{"compound": "amorphous HfO2 bearing 6.7 OH groups per square nanometer", "system": "surface Hf atom (bonded to 6 O, and to Cl of the adsorbate; 3.3 Å below the adsorbate-free surface's top heavy atom) beside intact adsorbed AlCl3, adsorbed at an areal density of 0.84/nm²", "method": "HSE06 ΔSCF on r2SCAN+rVV10 geometries", "remark": "its lab check passed, but had no case like this; one small patch, and a learned potential made the glass; a bond of the surface opens; less sure for a transition metal in a compound", "core-level Hf 4f7/2 binding-energy shift (relative to the substrate's own line) [eV]": 0.35}
{"compound": "α-cristobalite SiO2(101) with 4.9 Q³ silanols/nm²", "system": "Hf atom (in C9H21HfO3; bonded to 3 O, and to 2 O of the surface) of the adsorbed product of the step O-H* + Hf(OiPr)4 → O-Hf(OiPr)3* + iPrOH, adsorbed at an areal density of 0.61/nm²", "method": "PBEsol ΔSCF on r2SCAN+rVV10 geometries", "remark": "not checked against measurements; the product may have lower forms; less sure for a transition metal in a compound", "core-level Hf 4f7/2 binding-energy shift (relative to Hf bonded to 4 O in gaseous Hf(OiPr)4) [eV]": 0.69}
{"compound": "clean MgO(100) surface", "system": "Hf atom (bonded to 4 Cl, and to O of the surface) of intact adsorbed HfCl4, adsorbed at an areal density of 0.71/nm²", "method": "r2SCAN ΔSCF on r2SCAN+rVV10 geometries", "remark": "not checked against measurements; a bond of the surface opens; less sure, as electrons probably drifted into a level that the hole pulls down; less sure for a transition metal in a compound", "core-level Hf 4f7/2 binding-energy shift (relative to Hf bonded to 4 Cl in gaseous HfCl4) [eV]": -2.45, "final-state (screening) part of the Hf 4f7/2 shift (relative to Hf bonded to 4 Cl in gaseous HfCl4) [eV]": -0.99}
{"compound": "pristine (-111) facet of m-ZrO2", "system": "Hf atom (bonded to 4 N, and to 2 O of the surface) of intact adsorbed Hf(NEtMe)4, adsorbed at an areal density of 0.75/nm²", "method": "HSE06 ΔSCF on r2SCAN+rVV10 geometries", "remark": "not checked against measurements; less sure for a transition metal in a compound", "core-level Hf 4f7/2 binding-energy shift (relative to Hf bonded to 4 N in gaseous Hf(NEtMe)4) [eV]": 0.33}
{"compound": "Ir(111), with a quarter layer of O in fcc hollows (2×2)", "system": "Hf atom (bonded to 4 I, and to O and 2 Ir of the surface) of intact adsorbed HfI4, coverage 0.98 per nm²", "method": "PBEsol ΔSCF on r2SCAN+rVV10 geometries", "remark": "not checked against measurements; partly dissociated, with a bond stretched by over 18%; at best metastable, as a reacted form is lower; a bond of the surface opens; less sure for a transition metal in a compound", "core-level Hf 4f7/2 binding-energy shift (relative to Hf bonded to 4 I in gaseous HfI4, after adding the adsorbate-free surface's work function) [eV]": -2.29}
{"compound": "silicon (100) surface in the 2×1 reconstruction with one chlorine atom bonded to each dimer atom", "system": "Hf atom (in F4Hf; bonded to 4 F, and to Cl of the surface) of reacted HfF4 (turned into ClF4Hf (with Cl from the slab, on Si)), adsorbed at an areal density of 0.85/nm²", "method": "HSE06 ΔSCF on r2SCAN+rVV10 geometries", "remark": "not checked against measurements; other products may be lower; less sure, as electrons probably drifted into a level that the hole pulls down; less sure for a transition metal in a compound", "core-level Hf 4f7/2 binding-energy shift (relative to Hf bonded to 4 F in gaseous HfF4) [eV]": -2.28}
{"compound": "bare TiSi2 (001) substrate (C54 phase)", "system": "Hf atom (bonded to 4 Cl, and to 2 Si and 2 Ti of the surface) of intact adsorbed HfCl4, adsorbed at an areal density of 0.64/nm²", "method": "RPBE ΔSCF on r2SCAN+rVV10 geometries", "remark": "not checked against measurements; the thin slab distorts; the surface is metastable, as it has a lower form; partly dissociated, with a bond stretched by over 18%; less sure for a transition metal in a compound", "core-level Hf 4f7/2 binding-energy shift (relative to Hf bonded to 4 Cl in gaseous HfCl4, after adding the adsorbate-free surface's work function) [eV]": -5.09}
{"compound": "clean GaAs(110) surface", "system": "Hf atom (bonded to 4 Cl, and to 2 As and Ga of the surface) of intact adsorbed HfCl4, adsorbed at an areal density of 0.74/nm²", "method": "r2SCAN ΔSCF on r2SCAN+rVV10 geometries", "remark": "not checked against measurements; less sure, as electrons probably drifted into a level that the hole pulls down; less sure for a transition metal in a compound", "core-level Hf 4f7/2 binding-energy shift (relative to Hf bonded to 4 Cl in gaseous HfCl4) [eV]": -2.10, "final-state (screening) part of the Hf 4f7/2 shift (relative to Hf bonded to 4 Cl in gaseous HfCl4) [eV]": -2.05}
{"compound": "β-Si3N4(0001) surface with 6.0 NH2 and 6.0 NH groups per nm²", "system": "Hf atom (in HfI3; bonded to 3 I, and to 4 N of the surface) of the adsorbed product of the step N-H* + HfI4 → N-HfI3* + HI, adsorbed at an areal density of 0.67/nm²", "method": "HSE06 ΔSCF on r2SCAN+rVV10 geometries", "remark": "not checked against measurements; the product may have lower forms; less sure for a transition metal in a compound", "core-level Hf 4f7/2 binding-energy shift (relative to Hf bonded to 4 I in gaseous HfI4) [eV]": -3.15}